We ran r2SCAN on Zr3Mn (#123) and found that its spectral width of the indefinite-permittivity range is 0.00 eV and its average interband ε₂ between 800 and 2500 nm is 50.